Computed values

wurtzite AlN, Ti–Be defect pair ($\mathrm{Ti_{Al}}$–$\mathrm{Be_{Al}}$), charge +1, spin 1/2, about Cs symmetry by r2SCAN on HSE06 geometries => integrated spin density summed over all Al sites 0.00 electrons, integrated spin density summed over all Be sites 0.01 electrons, integrated spin density summed over all N sites 0.99 electrons, integrated spin density summed over all Ti sites 0.01 electrons
alpha-Al$_{2}$O$_{3}$ (space group R-3c, rhombohedral), Rh substituting for Al ($\mathrm{Rh_{Al}}$), charge +1, spin 1/2, about C1 symmetry by r2SCAN on HSE06 geometries => integrated spin density summed over all Al sites 0.01 electrons, integrated spin density summed over all O sites 0.33 electrons, integrated spin density summed over all Rh sites 0.66 electrons